DFT results

With HISS, we obtain for a Ga dangling bond (backed by three As) with added OH near the interface of Al2O3 on In0.5Ga0.5As(110) (1.1 Å inside In0.5Ga0.5As from interface 1, the top In0.5Ga0.5As (110) surface capped by Al2O3) (remark: one site in one model; shallow levels aren't counted; a lower structure may be missing; the passivant also bonds to other atoms) a sole stable charge state within the In0.5Ga0.5As band gap of 0.00 e.